Computed values

crystal  symmetry  case  functional  result
Ni2PbO4  Fd-3m, cubic  -  PBEsol+U  density of states within about 0.4 eV of the Fermi energy 0.180 states/eV per atom; spin polarisation near the Fermi level 96.57 %; largest on-site spin moment 1.729 Bohr magnetons
ZrRh2  Fd-3m, cubic  constrained to the ZrCo2 lattice  r²SCAN  density of states within about 0.2 eV of the Fermi energy 0.824 states/eV per atom
LaSc2F3At6  Cm, monoclinic  -  BEEF-vdW  ΔHf -2.15 eV/atom
MgRh2In  Fm-3m, cubic  -  HISS  lowest optical phonon frequency at Γ (imaginary shown as negative) 184.9 1/cm